Calculated properties

Within r²SCAN ΔSCF on r²SCAN+rVV10 geometries, an In atom (in C2H6In; bonded to 2 C, and to 2 O of the surface) of the adsorbed product of the step O-H* + InMe3 → O-InMe2* + CH4 on Ge(100)-(2×1):H,OH with one of each on every dimer and all OH along the same edge of the row (surface coverage 0.78 nm⁻²) (remark: not checked against measurements; the product may have lower forms) is found to have an In 3d5/2 CLS w.r.t. In bound to 3 C in gaseous Me3In of -1.30 eV, an initial-state effect on the In 3d5/2 BE shift, referenced to In with 3 C neighbours in gas-phase trimethylindium of 0.15 eV and a core-hole screening contribution to the In 3d5/2 BE shift, referenced to In bonded to 3 C in gaseous TMI of -1.45 eV.

An In atom (bonded to 3 C, and to O of the surface) of intact adsorbed InMe3 on hydroxylated m-ZrO$_2$($\bar{1}$11) at a bridging OH coverage of 4.5 nm⁻² (surface coverage 0.75 nm⁻²) was studied in PBEsol ΔSCF on r²SCAN+rVV10 geometries (remark: not checked against measurements; a bond of the surface opens), where its In 3d5/2 CLS w.r.t. In bound to 3 C in gaseous Me3In equals -2.04 eV.

Within PBEsol ΔSCF on r²SCAN+rVV10 geometries, an In atom (bonded to 3 C, and to O of the surface) of intact adsorbed InMe3 on OH/NH-terminated β-Si$_3$N$_4$(0001) with 6.0 OH nm⁻² and 6.0 NH nm⁻² (surface coverage 0.67 nm⁻²) (remark: not checked against measurements; the surface is metastable, as it has a lower form) is found to have an In 3d5/2 CLS w.r.t. In bound to 3 C in gaseous Me3In of -1.02 eV.

Within HSE06 ΔSCF on r²SCAN+rVV10 geometries, a surface In atom (bonded to 3 P, and to C of the adsorbate; level with the adsorbate-free surface's top heavy atom) beside the adsorbed product of the step AlMe3 → AlMe2* + Me* on pristine InP(110) (surface coverage 0.68 nm⁻²) (remark: its lab check passed, but had no case like this; the product may have lower forms) is found to have an In 3d5/2 relative binding energy (substrate line set to zero) of -0.31 eV.